Simulation summary

PBE+D3(BJ) predicts that ordered MoS1.5Se0.5 (P3m1) (+3.6% uniaxial deformation along [1-100]) has an average transverse strain of -0.628 %.
PBEsol gives lithium niobite (LiNbO2) (-3.6% uniaxial deformation along [0001]) an average transverse strain of 0.332 %.
PBEsol gives MoN (P6_3/mmc) (+1.6% uniaxial deformation along [0001]) an average transverse strain of -0.381 %.
PBE gives ordered Hf0.6Ti0.4N (R-3m) (-2% uniaxial deformation along [0001]) an average transverse strain of 0.601 %.
PBE predicts that TiSiC2 (P63mc) (-1.5% uniaxial strain along [1-100]) has an average transverse strain of 0.427 %.
LDA gives Sr3MgPtO6 (R-3c) (+0.8% uniaxial deformation along [1-100]) an average transverse strain of -0.197 %.
PBE gives ordered SnSi2.5Ge2.5C (R3m) (-1% uniaxial deformation along [0001]) an average transverse strain of 0.189 %.
r2SCAN predicts that ordered W0.375Mo0.625N (P3m1) (+1.6% uniaxial deformation along [0001]) has an average transverse strain of -0.362 %.
PBE gives ordered ZnSe0.5Te0.5 (P3m1) (+2% uniaxial deformation along [0001]) an average transverse strain of -0.422 %.
PBEsol predicts that Ru3Co6Cu5 (P3m1) (+1% uniaxial deformation along [0001]) has an average transverse strain of -0.226 %.
LDA gives In6N2As3Sb (P3m1) (-3% uniaxial deformation along [11-20]) an average transverse strain of 1.040 %.
PBEsol predicts that Li3N (P6/mmm) (+0.5% uniaxial strain along [0001]) has an average transverse strain of -0.021 %.
PBEsol gives ordered Hf0.5Zr0.5O2 (P-4m2) (+1% uniaxial deformation along [110]) an average transverse strain of -0.193 %.
PBE+D3(BJ) predicts that ordered W0.75Mo0.25S0.5Se1.5 (P3m1) (-2.4% uniaxial deformation along [11-20]) has an average transverse strain of 0.397 %.
PBE predicts that lithium niobate-type TiFeO3 (+1.6% uniaxial deformation along [0001]) has an average transverse strain of -0.526 %.
PBE predicts that ordered Hf0.75Zr0.25O2 (P-42m) (-0.5% uniaxial deformation along [001]) has an average transverse strain of 0.048 %.